amorphous SiO2 with 4.1 OH per nm², Cl atom (in C3H7ClSi; bonded to Si; accepting an H bond from O) of the adsorbed product of the step O-H* + O-Si(nPr)Cl2* → (O)2Si(nPr)Cl* + HCl (earlier: Si(nPr)Cl3 binds at O-H and loses Cl as HCl), coverage 0.69 per nm² by r²SCAN ΔSCF on r²SCAN+rVV10 geometries (remark: not checked against measurements; one small patch, and a learned potential made the glass; the surface is metastable, as it has a lower form; the product may have lower forms) => core-level Cl 2p3/2 binding-energy shift (relative to Cl bonded to Si in gaseous Si(nPr)Cl3) -0.15 eV, initial-state part of the Cl 2p3/2 shift (relative to Cl bonded to Si in gaseous Si(nPr)Cl3) 0.39 eV, final-state (screening) part of the Cl 2p3/2 shift (relative to Cl bonded to Si in gaseous Si(nPr)Cl3) -0.54 eV
O(2×2)/Ru(0001) surface with hcp-site O at 1/4 ML coverage, Cl atom (bonded to 3 Ru of the surface; one of 2 alike) of reacted Si2Cl6 (split into Cl4Si2 (on O and Ru) and 2 × Cl (on Ru)), adsorption density 0.99 nm⁻² by r²SCAN ΔSCF on r²SCAN+rVV10 geometries (remark: not checked against measurements; other products may be lower) => core-level Cl 2p3/2 binding-energy shift (relative to Cl bonded to Si in gaseous Si2Cl6, after adding the adsorbate-free surface's work function) -2.72 eV, initial-state part of the Cl 2p3/2 shift (relative to Cl bonded to Si in gaseous Si2Cl6, after adding the adsorbate-free surface's work function) 0.45 eV, final-state (screening) part of the Cl 2p3/2 shift (relative to Cl bonded to Si in gaseous Si2Cl6, after adding the adsorbate-free surface's work function) -3.17 eV
clean α-Al2O3(0001), Cl atom (bonded to Si; one of 3 alike) of intact adsorbed SiCl4, adsorption density 0.73 nm⁻² by HSE06 ΔSCF on r²SCAN+rVV10 geometries (remark: not checked against measurements; at best metastable, as a reacted form is lower) => core-level Cl 2p3/2 binding-energy shift (relative to Cl bonded to Si in gaseous SiCl4) -0.40 eV
clean (100) surface of silicon with p(2×2) ordering of buckled dimers, Cl atom (in AlCl2; bonded to Al; one of 2 alike) of reacted AlMeCl2 (split into AlCl2 (on Si) and CH3 (on Si)), adsorption density 0.85 nm⁻² by PBEsol ΔSCF on r²SCAN+rVV10 geometries (remark: not checked against measurements; other products may be lower) => core-level Cl 2p3/2 binding-energy shift (relative to Cl bonded to Al in gaseous AlMeCl2) -1.43 eV
hydroxylated monoclinic HfO2(-111) surface (2.3 terminal OH/nm², 2.3 bridging OH/nm²), Cl atom (in Cl3Si; bonded to Si, and to Hf of the surface; one of 2 alike) of reacted SiCl4 (split into Cl3Si (on Hf and O) and Cl (on Hf)), adsorption density 0.76 nm⁻² by HSE06 ΔSCF on r²SCAN+rVV10 geometries (remark: not checked against measurements; other products may be lower) => core-level Cl 2p3/2 binding-energy shift (relative to Cl bonded to Si in gaseous SiCl4) -1.94 eV
clean (110) surface of molybdenum, Cl atom (in Cl3Mo; bonded to Mo, and to 3 Mo of the surface) of the adsorbed product of the step MoCl4* → MoCl3* + Cl* (earlier: MoCl5 dissociates at its bond to Cl), adsorption density 0.89 nm⁻² by RPBE ΔSCF on r²SCAN+rVV10 geometries (remark: not checked against measurements; the product may have lower forms) => core-level Cl 2p3/2 binding-energy shift (relative to Cl bonded to H in gaseous HCl, after adding the adsorbate-free surface's work function) -3.37 eV